Q: What does r2SCAN-L give for Y2OsPt3Si4 (No. 115) (+2.4% biaxial strain in the (001) plane)?
A: The N(E) within ~0.2 eV of EF is 0.304 states/eV per atom.

Q: What does r²SCAN give for Cu2GePbP4 (No. 82)?
A: The N(E) within ~0.2 eV of EF is 0.481 states/eV per atom.

Task: estimate the GGA-PBEsol result for CoIn2 (No. 70) (at 2.5 GPa).
Answer: theoretical energy band gap 0.00 eV

Q: What does mBEEF give for CaLaSn4 (F-43m)?
A: The average volume per atom is 28.3 Å^3/atom.